Computed values

Formula  Symmetry  System  Theory  Remark  VBM depth below vacuum [eV]
rhombohedral TiSc3O6  R-3  (21-34) face  r2SCAN+rVV10  -  2.48
rhombohedral Ba2MgB2O6  R-3m  (0001) face  r²SCAN  -  3.59
triclinic AgAsO3  P-1  (10-1) face  r²SCAN  -  5.79
orthorhombic GaZnPS  Pmn21  (010) face  r²SCAN  -  5.46
Cd2GeS4  I-42m  (101) surface  r²SCAN  -  6.60
trigonal Al2Se3  P-3m1  (0001) face  r2SCAN+rVV10  -  6.53
SrTm2S4  Pnma  (100) surface  r²SCAN  4f levels left out  5.10
monoclinic ordered Sc0.25Al0.75N  Cm  (010) face  r²SCAN  -  5.01